r²SCAN gives the fcc Rh(111)/Rh(111) interface with 7.1 × 10¹⁴ F atoms/cm² between the two sides (lower layer first, close-packed directions parallel, aligned electrodes) (remark: an idealized interface) a Q<sub>Bader</sub>/A of the F of -4.5 e/nm².

r2SCAN+rVV10 gives the reaction Mg(tfac)2* + 2 H* (on O) → Mg vacancy holding 2 H + Mg(tfac)2(g) (tfac = trifluoroacetylacetonate) at a top Mg atom (originally bonded to 5 O) on MgO (100) surface, no adsorbates (1.41 nm² supercell) (remark: not checked against measurements; a state may be metastable; crowded by its periodic images) a ΔE<sub>des</sub> of the etch product of 2.92 eV.

r2SCAN on r2SCAN+rVV10 geometries gives a surface C atom (bonded to 3 H, and to C of the adsorbate; 0.6 Å below the adsorbate-free surface's top heavy atom) beside reacted CO2 (turned into C2H3O2 (with CH3 from the slab, on Si)) on α-cristobalite SiO2(101) with 2.4 OSiMe3 and 2.4 OH per nm² (coverage 0.61 per nm²) (remark: one of several forms of this termination; other products may be lower) a C Bader charge (ground state) of -0.01 e and a Bader charge of C with the core hole (hole charge included) of -1.13 e.

r2SCAN+rVV10 predicts that a perovskite cell of 4 SrTiO<sub>3</sub> units with 1 of its strontium atoms replaced by barium ((001) film at +3% biaxial strain, space group Pmm2, pseudocubic axes a ≤ b) (remark: not checked against measurements; for one orientation of the dopants; the cell is polar, so this may be a frozen ferroelectric's response; its symmetry isn't settled; omits the quantum motion that keeps real SrTiO3 non-polar; includes local shifts around the defects) has an ionic polarisation using formal charges of 30.9 μC/cm².

r2SCAN+rVV10 predicts that rutile-type TiO<sub>2</sub> with 2 substitutional Ga on the Ti sublattice and 1 vacancy on the O sublattice per 8-formula-unit cell (most stable configuration found, cell and ions fully relaxed, P1 symmetry, ideal rutile axes (a ≤ b)) (remark: not checked against measurements; functionals disagree on whether it's polar; the cell is polar, so this may be a frozen ferroelectric's response; undoped rutile TiO2 comes out much too soft; includes local shifts around the defects) has an ionic polarisation using formal charges of 11.9 μC/cm².

r2SCAN+rVV10 gives wurtzite GaN co-doped with Zn (8.33% of cation sites) and Ge (8.33% of cation sites) (fully relaxed, single Ga<sub>40</sub>Zn<sub>4</sub>Ge<sub>4</sub>N<sub>48</sub> SQS, single domain) (remark: this method missed its lab check) a piezoelectric coefficient d<sub>33</sub> of 2.7 pm/V, a piezoelectric coefficient d<sub>31</sub> of -1.4 pm/V, a piezoelectric coefficient d<sub>15</sub> of -3.2 pm/V and a clamped-film piezoelectric coefficient d33,f along c of 1.95 pm/V.

r2SCAN-D4//ωB97X-D3(BJ) gives the gas-phase ion-pair formation e⁻ + Mo(NtBu)Br2 → MoBr2⁻ + NtBu⁺ (rearranged) + e⁻ (remark: not checked against measurements) a thermochemical onset at 0 K of 8.22 eV.

PBEsol predicts that Cl at the coincidence interface of Mo(110) with Ta-terminated WC-type TaN(0001) (one solute atom per 1.05 nm², matched at 15:14 surface cells, rotated by 0.4°, TaN strained by 1.4% and -0.7%) (remark: not checked against measurements; an idealized interface, with no sites tried inside the TaN) has an E<sub>seg</sub> at the most favorable segregation site, relative to a substitutional site in bulk Mo (negative if bound) of -0.40 eV.

LDA gives polar orthorhombic (Pca21) ZrO2 with Ge on 6.25% of the cation sites, with the dopants filling adjacent cation planes in turn, normal to the polar phase's c axis (stress-free, Zr30Ge2O64 cell) a one third of the trace of the static dielectric tensor at fixed strain of 26.3, a clamped static relative permittivity along a (long axis) of 21.4, a low-frequency dielectric constant along [010], clamped cell of 28.0 and an ε<sub>c</sub> at fixed strain (static, polar axis) of 29.5.

r2SCAN+rVV10 gives an m-ZrO<sub>2</sub> (110) slab in vacuum (P21/c, 8 cation layers) (NH-for-O exchange at a coverage of 3 per 39 Å² on each surface) (remark: not checked against measurements; sensitive to the arrangement of H) a magnitude of the vacuum-level step across the film of 0.00 eV and an IP − IP_bare (each from the bulk valence band edge and averaged over both faces) of -0.66 eV.

HSE06 predicts that Cl on O's site in amorphous InGaZnO4 of low density (4.75 g/cm³) (at an O site originally bonded to Ga at 1.81 Å, In at 2.05 Å, In at 2.21 Å, Fermi level at the conduction band minimum, against ½Cl2 and ½O2) (remark: a learned potential made the glass; not checked against measurements; one site in one model; may include the glass's own relaxation) has an E<sub>form</sub>, charge state +1 of 1.56 eV.

scalar-relativistic ωB97M-V gives a free pair of neutral yttrium and antimony atoms (lowest-lying state found, measured from the free-atom dissociation limit) (remark: not checked against measurements) a V(r = 0.3 Å) of 11591.3 eV, a V(r = 0.35 Å) of 7959.2 eV, a V(r = 0.4 Å) of 5482.0 eV, a V(r = 0.45 Å) of 3899.8 eV, a V(r = 0.5 Å) of 2877.5 eV and a V(r = 0.6 Å) of 1670.3 eV.

HISS gives O-site vacancy in 1:1 In:Zn amorphous oxide (cation atomic ratio) (realization no. 7 of the 162-atom cell) (remark: a learned potential made the glass; not checked against measurements) a depth of the thermodynamic transition level ε(+2/0) below the CBM, using the most stable site for each charge of -0.19 eV.

binary-encounter-Bethe (BEB) theory on Hartree-Fock orbitals with an ωB97M-V threshold predicts that gaseous Ru(allyl)I(CO)3 (name: (allyl)tricarbonyliodoruthenium) (remark: not checked against measurements; Hartree-Fock's electronic state may differ from DFT's) has an electron-impact total ionization cross section (TICS) at 70 eV of 24.4 Å², an electron-impact total ionization cross section (TICS) at 100 eV of 23.9 Å², an electron-impact total ionization cross section (TICS) at 200 eV of 19.3 Å², an electron-impact total ionization cross section (TICS) at 500 eV of 11.5 Å² and an electron-impact total ionization cross section (TICS) at 1000 eV of 7.05 Å².

r2SCAN+rVV10 predicts that dangling bond on a germanium atom with two Ge and one O nearest neighbors, in the vicinity of the Al<sub>2</sub>O<sub>3</sub>/Ge(001) interface (0.3 Å into the Ge from interface 2, the lower (001) face of Ge against Al2O3, total charge 0, reaction: Ge• + H2O → Ge-OH + H) (remark: one path at one site in one model; the bonds that change differ from those named; the released atom ends up bonded, not free; not checked against measurements) has a relative energy of the final state (zero: separated neutral dangling bond and H<sub>2</sub>O gas molecule) of -0.34 eV.

r2SCAN+rVV10//rev-vdW-DF2 gives Ti(C<sub>2</sub>H<sub>4</sub>)Cl<sub>3</sub> adsorbed on the Al-terminated (110) surface of γ-TiAl (remark: the same calculation in rev-vdW-DF2 missed its lab check; the slab's lower magnetic state isn't used) a formation energy (reference phases: Ti(s), CH<sub>4</sub>(g), HCl(g), H<sub>2</sub>(g)) of -4.12 eV.

PBEsol predicts that w-ZnO ((0001) thin film under -2% epitaxial strain, equal biaxial, single domain) (remark: not checked against measurements; may be wrong, to judge by measurements) has a piezoelectric charge constant d<sub>33</sub>,f of a clamped film, perpendicular to the film plane of 4.02 pm/V.

HSE06 ΔSCF on r2SCAN+rVV10 geometries gives a C atom (in C3H7AlO; bonded to 3 H and C; one of 2 alike) of the adsorbed product of the step O-H* + O-AlMe(OiPr)* → (O)2Al(OiPr)* + CH4 (earlier: AlMe2(OiPr) monomer binds at O-H and loses Me as CH4) on hydroxylated α-Al<sub>2</sub>O<sub>3</sub>(0001) (15.3 bridging OH/nm²) (adsorbed at an areal density of 0.73/nm²) (remark: not checked against measurements; the product may have lower forms) a C 1s CLS (zero at C attached to 3 H and C in gas-phase Me2AlOiPr) of -1.10 eV.

r2SCAN+rVV10 gives zinc blende ZnO with Sr on 4.17% of the cation sites (stress-free, one quasi-random Zn46Sr2O48 cell) a unit-cell volume per cation site of 23.92 Å^3.

r²SCAN gives an O atom (bonded to 1 Ga and 3 Zn; 3.27 Å from the defect) at an O vacancy (charge 0; the missing O was bonded to 4 Zn; nearest metals Zn at 1.7 Å, Zn at 1.8 Å, Zn at 2.0 Å, Zn at 2.1 Å and Zn at 2.8 Å) in amorphous In-Ga-Zn oxide (In:Ga:Zn = 1:1:4) (remark: such values missed their lab check; a learned potential made the glass) a NQCC C_Q for ¹⁷O of 2.52 MHz and a η (EFG) of 0.23.

r2SCAN+rVV10 gives an inhibitor layer of diethyl sulfide (bound by Et2S → C2H5S* + C2H5*) on bare TiN(100) (1.78 nm² cell) (remark: this method missed its lab check on layers' densities and losses) a differential reaction energy per molecule between coverages of 0 and 0.6 nm⁻² of -1.61 eV, a differential reaction energy per molecule between coverages of 0.6 and 1.1 nm⁻² of -1.63 eV, a differential reaction energy per molecule between coverages of 1.1 and 1.7 nm⁻² of -1.55 eV and a differential reaction energy per molecule between coverages of 1.7 and 2.2 nm⁻² of -1.33 eV.

B2GP-PLYP-D3(BJ)//ωB97X-D3(BJ) gives gaseous Fe(CO)4(PH3) (name: tetracarbonyl(phosphine)iron) (remark: not checked against measurements; the double hybrid and the other functionals disagree; spin-contaminated) an adiabatic EA (anion relaxes to weakly associated fragments) of -1.05 eV.

PBEsol on r2SCAN+rVV10 geometries predicts that a freestanding HfO<sub>2</sub> membrane with (100) faces and 6 cation layers, derived from the antipolar orthorhombic Pbca polymorph (indexed with a = 10.0 Å, b = 5.2 Å, c = 5.0 Å, coverage of 4 H<sub>2</sub>O per 26 Å² on each surface) (remark: not checked against measurements; some molecules are loosely bound and turn easily; sensitive to the arrangement of H) has a magnitude of the vacuum-level step across the film of 0.01 eV.

detailed balance with unit sticking on optB88-vdW//rev-vdW-DF2 predicts that Mo(111) with adsorbed cyclo-C(CH<sub>2</sub>CH<sub>3</sub>)CH<sub>2</sub>CH<sub>2</sub>CHCHCH (remark: the same calculation in rev-vdW-DF2 missed its lab check on binding energies) has a common logarithm of the desorption rate coefficient k<sub>des</sub> in s⁻¹ at 200 °C of -8.0, a common logarithm of the desorption rate coefficient k<sub>des</sub> in s⁻¹ at 300 °C of -3.4 and a common logarithm of the desorption rate coefficient k<sub>des</sub> in s⁻¹ at 400 °C of -0.1.

r2SCAN+rVV10//rev-vdW-DF2 predicts that NH<sub>3</sub>/Ir(211) (supercell area of 1.09 nm²) has a mean adsorption energy (per adsorbate, negative for favorable adsorption) at a surface density of 0.9 nm⁻² of -1.63 eV, a mean adsorption energy (per adsorbate, negative for favorable adsorption) at a surface density of 3.7 nm⁻² of -1.33 eV, a mean adsorption energy (per adsorbate, negative for favorable adsorption) at a surface density of 5.5 nm⁻² of -1.12 eV and a mean adsorption energy (per adsorbate, negative for favorable adsorption) at a surface density of 7.3 nm⁻² of -0.92 eV.

r2SCAN-D4//ωB97X-D3(BJ) predicts that the gas-phase dissociative ionization e⁻ + PH2(SiMe3) → PH(SiMe3) + H⁺ + 2 e⁻ (remark: not checked against measurements) has a thermochemical onset at 0 K of 16.95 eV.

a collision-limit estimate on PBE0-D3(BJ) predicts that the gas-phase reaction Al(dmp)3 → Al(dmp)2 + dmp (dmp: 3-dimethylaminopropyl) (remark: not checked against measurements) has a common logarithm of an upper bound on the high-pressure-limit rate constant in s⁻¹ at 200 °C of -13.0, a common logarithm of an upper bound on the high-pressure-limit rate constant in s⁻¹ at 300 °C of -6.9 and a common logarithm of an upper bound on the high-pressure-limit rate constant in s⁻¹ at 400 °C of -2.5.

HSE06 predicts that B<sub>Ga</sub> in hexagonal gallium nitride (charge +1, spin 1/2, about C3v symmetry, nucleus: N with 4 Ga at 1.94 to 1.95 Å, 2.98 Å from the atom with the most spin, mean of 3 alike) has a smallest-magnitude principal value of the ¹⁴N hyperfine tensor of 1.65 MHz, a ¹⁴N A-tensor eigenvalue of intermediate magnitude of 1.69 MHz, an A(¹⁴N) principal value (largest in magnitude) of 9.02 MHz and a core-polarization contribution to the ¹⁴N isotropic hyperfine coupling constant of -2.34 MHz.

HSE06 on r2SCAN+rVV10 geometries gives a free-standing (110) film of 4 cation layers cut from tetragonal (P42/nmc) Hf0.5Zr0.5O2 (indexed on a 3.6 × 3.6 × 5.2 Å cell, Hf and Zr in alternate planes, with 2 H2O taken up on each face per 26 Å² cell) (remark: the same calculation in r2SCAN+rVV10 missed its lab check; the bare film was held to its symmetry) a total-energy change on adsorption per H<sub>2</sub>O added to the pristine slab (negative if stabilizing) of -1.761 eV.

rev-vdW-DF2 predicts that HCN* → CN* + H* on Ru(10-15) has a C-H separation at the saddle point for the dissociating bond of 1.50 Å, a ν‡ (magnitude of the imaginary frequency, fixed slab) of 741 cm-1, a net QTAIM charge on the adsorbate in the transition state of -0.94 e and a ZPE correction to the forward barrier of -0.15 eV.

ωB97M-V/SMD//B3LYP-D4 with no outer waters gives the water-solvated [MnCl<sub>3</sub>(H<sub>2</sub>O)<sub>3</sub>] complex (octahedral environment, total spin 2) an intrinsic atomic orbital (IAO) charge of the Mn atom of 1.48 e, an average IAO charge per Cl ligand of -0.59 e, an average intrinsic atomic orbital (IAO) charge per coordinated water molecule of 0.09 e, an IAO charge on the most positive H of 0.439 e and a Mn atomic spin density of 4.02.

PBEsol gives the tetragonal P42/nmc phase of Hf<sub>0.5</sub>Zr<sub>0.5</sub>O<sub>2</sub> with Gd (6.25% of cation sites) and Ga (6.25% of cation sites), charge-balanced by vacancies on 3.12% of the O sublattice (stress-free, Hf<sub>14</sub>Zr<sub>14</sub>Gd<sub>2</sub>Ga<sub>2</sub>O<sub>62</sub> SQS supercell, one configuration) (remark: the same calculation in r2SCAN+rVV10 missed its lab check) a one third of the trace of the static dielectric tensor at fixed strain of 32.9, a lowest principal static dielectric constant at constant strain of 29.3, an intermediate principal value of the clamped static dielectric tensor of 30.8 and a highest principal component of the static clamped-strain permittivity of 38.6.